Simulation summary

GdYO2Te (I4mm); DFT (r2SCAN); density 6.91 g/cm³; energy above competing phases 1 meV/atom; cohesive energy 6.44 eV/atom
ZnAl3GeN5 (P2221); DFT (r2SCAN); density 4.46 g/cm³; energy above competing phases 26 meV/atom; cohesive energy 5.09 eV/atom
Pt(SO4)2 (C2/m); r2SCAN+rVV10; density 4.57 g/cm³; energy above competing phases -39 meV/atom; cohesive energy 4.26 eV/atom
Hg5S4O14 (P-1); rev-vdW-DF2; density 5.31 g/cm³; energy above competing phases 347 meV/atom
Pt2ThSe4 (P4/mnc); DFT (r2SCAN); density 9.34 g/cm³; energy above competing phases 131 meV/atom; cohesive energy 4.88 eV/atom
NaPb2IO6 (Fm-3m); DFT (r2SCAN); density 8.06 g/cm³; cohesive energy 3.54 eV/atom
Y4Cr2NbSbO14 (C2/m); r2SCAN+U; density 5.64 g/cm³; energy above competing phases 34 meV/atom
Al8Si15As9 (P3m1); DFT (r2SCAN); density 3.14 g/cm³; states at Fermi level 0.03 per eV per atom
LaIr2Au3 (P6/mmm); DFT (r2SCAN); density 15.77 g/cm³; energy above competing phases 340 meV/atom; cohesive energy 4.90 eV/atom; states at Fermi level 0.81 per eV per atom
V2W2FeB4 (C2/m); DFT (r2SCAN); density 10.74 g/cm³; energy above competing phases 23 meV/atom; cohesive energy 6.68 eV/atom; states at Fermi level 0.37 per eV per atom
Na4TeO5 (P-1); DFT (r2SCAN); density 4.10 g/cm³; energy above competing phases -80 meV/atom; cohesive energy 3.78 eV/atom
ScAlSe3 (R3m); r2SCAN+rVV10; density 4.22 g/cm³; energy above competing phases 25 meV/atom; cohesive energy 4.68 eV/atom
FeAlF5 (C2/m); r2SCAN+U; density 3.58 g/cm³; energy above competing phases 15 meV/atom
Pd3Se4 (C2/m); r2SCAN+rVV10; density 7.78 g/cm³; energy above competing phases 32 meV/atom; cohesive energy 3.77 eV/atom; states at Fermi level 0.40 per eV per atom
Li2Ge2TeSe2 (R-3m); r2SCAN+rVV10; density 4.87 g/cm³; energy above competing phases 113 meV/atom; cohesive energy 3.36 eV/atom
Os3H (R-3c); DFT (r2SCAN); density 21.50 g/cm³; energy above competing phases 252 meV/atom; cohesive energy 6.42 eV/atom; states at Fermi level 0.45 per eV per atom